Within LAK on r2SCAN geometries, a Zn atom (bonded to 3 O; 3.79 Å from the defect) at interstitial H (charge -1; as H on metal; nearest metals Ga at 1.6 Å, Zn at 1.7 Å, Ga at 3.1 Å, Ga at 3.1 Å and Ga at 3.1 Å) in amorphous InGaZnO4 of low density (5.53 g/cm³) (remark: such values missed their lab check; a learned potential made the glass; usually not the lowest form at this charge) is found to have a ⁶⁷Zn quadrupole coupling constant (C_Q) of 51.0 MHz.